Computed values

BiLuO3/SrSn0.5Ti0.5O3 on LaScO3(001) by a dielectric-dependent hybrid with spin–orbit coupling → valence-band edge of BiLuO<sub>3</sub> above that of SrSn<sub>0.5</sub>Ti<sub>0.5</sub>O<sub>3</sub> 1.245 eV, calculated bandgap of BiLuO<sub>3</sub> 3.556 eV, calculated bandgap of SrSn<sub>0.5</sub>Ti<sub>0.5</sub>O<sub>3</sub> 4.954 eV